First-principles data

Formula, Space group, System, Method, WF [eV]
Y4Ge2N, "I4/mmm, no. 139", "(001) face, 15.1 Å film", HSE06, 2.63